- LaZnGeH (P3m1): r2SCAN+rVV10 lattice thermal conductivity along a at 300 K by the Boltzmann equation in r2SCAN 10.93 W/(m K), lattice thermal conductivity along b at 300 K by the Boltzmann equation in r2SCAN 10.93 W/(m K), lattice thermal conductivity along c at 300 K by the Boltzmann equation in r2SCAN 7.39 W/(m K), free path beyond which half of the heat is carried at 300 K by the Boltzmann equation in r2SCAN 48.0 nm, mean lattice thermal conductivity with one isotope of each element at 300 K by the Boltzmann equation in r2SCAN 10.18 W/(m K), share of the heat-carrying phonons' scattering that is by four-phonon collisions at 300 K by the Boltzmann equation in r2SCAN 8.0 %
- cubic Al8SbAs7 (F-43m, No. 216): r²SCAN lattice thermal conductivity along a at 300 K by the Boltzmann equation in r2SCAN 57.05 W/(m K), lattice thermal conductivity along b at 300 K by the Boltzmann equation in r2SCAN 57.05 W/(m K), lattice thermal conductivity along c at 300 K by the Boltzmann equation in r2SCAN 57.05 W/(m K), free path beyond which half of the heat is carried at 300 K by the Boltzmann equation in r2SCAN 413.9 nm, mean lattice thermal conductivity with one isotope of each element at 300 K by the Boltzmann equation in r2SCAN 57.69 W/(m K), share of the heat-carrying phonons' scattering that is by four-phonon collisions at 300 K by the Boltzmann equation in r2SCAN 13.2 %